Simulation summary

r²SCAN+rVV10 predicts that PbHg2F6 (I4/mmm, tetragonal) has a formation enthalpy of -2.0 eV atom⁻¹.
r²SCAN predicts that rubidium lead fluoride (RbPbF3) (Pnma, orthorhombic) has a formation enthalpy of -2.7 eV atom⁻¹.
r²SCANh gives barium samarium niobate (Ba2SmNbO6) (Fm-3m, cubic) a formation enthalpy of -3.3 eV atom⁻¹.
r²SCAN+rVV10 predicts that Li5BiS4 (R-3m) has a formation enthalpy of -1.2 eV atom⁻¹.
r²SCAN+U predicts that MnO (Cmmm) has a formation enthalpy of -1.9 eV atom⁻¹. In experiments on MnO (cubic, Fm-3m), the formation enthalpy is -385 kJ/mol, or -2 eV/atom (298 K).
r²SCAN predicts that Nb3Re2RuGe3 (Ima2, orthorhombic) has a formation enthalpy of -0.4 eV atom⁻¹.
r²SCAN gives Ra2NdBiO6 (I4/m, tetragonal) a formation enthalpy of -2.5 eV atom⁻¹.
PBE predicts that Ac2Co17 (R-3m, rhombohedral) has a formation enthalpy of 0.0 eV atom⁻¹.
r²SCAN gives MnNb4N5 (R3m, rhombohedral) a formation enthalpy of -1.2 eV atom⁻¹.
r²SCAN gives cesium tetrathioantimonate (Cs3SbS4) (Cmc21, orthorhombic) a formation enthalpy of -1.1 eV atom⁻¹.
r²SCAN predicts that La3NF6 (Imm2, orthorhombic) has a formation enthalpy of -3.9 eV atom⁻¹.
r²SCAN+rVV10 predicts that SrZrTe3 (Pnma, orthorhombic) has a formation enthalpy of -1.4 eV atom⁻¹.
r²SCAN+rVV10 gives Cs2IrO3 (Immm, orthorhombic) a formation enthalpy of -1.3 eV atom⁻¹.
PBE gives Sr3Au2As2 (Immm) (no spin) a formation enthalpy of -0.9 eV atom⁻¹.
r²SCAN predicts that Sr2TaMoO6 (Fm-3m, cubic) has a formation enthalpy of -3.0 eV atom⁻¹.
r²SCAN+U gives Cr5O12 (Pbcn, orthorhombic) a formation enthalpy of -1.8 eV atom⁻¹. When it is measured, the formation enthalpy is -1.7613 eV/atom (298 K).